First-principles data

## arsenopyrite-type FeAsSe (100), 10.7 Å film
r2SCAN meta-GGA results
surface energy: 1.0 J m-2

## Hf6Al2N (111) in #225, 15.0 Å film
r²SCAN+SOC results
remark: doubtful: it includes the strain energy of another functional's geometry
surface energy: 2.0 J m-2

## PtB in P-3m1, (10-10) surface, 8.0 Å film
r2SCAN meta-GGA results
surface energy: 1.6 J m-2

## ZrIrGa2 (110) in #63, 7.7 Å film
PET-OMAD-S (machine-learned potential) results
surface energy: 2.0 J m-2